Calculated properties

## TlCu$_{3}$O$_{2}$ (P2, No. 3)
MACE-MPA-0+D3(BJ) (machine-learned potential) results
isotropic shear modulus μ (Hill approximation): 5.49 GPa
polycrystalline Young's modulus (Hill): 15.88 GPa
Voigt-Reuss-Hill Poisson ratio ν$_{VRH}$: 0.445
longitudinal acoustic velocity (polycrystalline average): 2.726 km s⁻¹
speed of sound (shear waves, polycrystal): 0.856 km s⁻¹
Debye temperature from elastic constants: 115.7 K